Si substituting for As in monazite-type LaAsO4 (space group P21/c) (1 in 4) was studied in r2SCAN+D3(BJ) (remark: doubtful: it includes the strain energy of another functional's geometry), where its substitution energy equals -2.18 eV.